First-principles data

Compound & Space group & System & Theory & p-orbital spin population in the atom's PAW sphere [electrons] \\
\hline
monoclinic HfO$_2$ & P2$_1$/c, #14 & Si$_{Hf}$, charge -1, spin 1/2, about C1 symmetry, nucleus: O with 3 Hf at 2.05 to 2.15 Å, 2.74 Å from the atom with the most spin & HSE06 & 0.012 \\
α-Al2O3 & R-3c & N on O's site next to N on O's site, charge +2, spin 1, about C1 symmetry, nucleus: N with 1 N at 1.28 Å and 3 Al at 2.01 to 2.12 Å, part of the defect, 1.28 Å from the atom with the most spin & HSE06 & 0.525 \\
beta-Si3N4 & P63/m & Pt on Si's site, charge -3, spin 1/2, about C1 symmetry, nucleus: N with 3 Si at 1.72 to 1.77 Å, 4.77 Å from the atom with the most spin & HSE06 & 0.008 \\
α-quartz SiO$_2$ & P3$_2$21, #154 & N$_{O}$–Mg$_{Si}$ pair, charge +1, spin 1, about C1 symmetry, nucleus: N with 1 O at 1.25 Å and 1 Si at 1.93 Å, part of the defect and with the most spin & HSE06 & 0.925 \\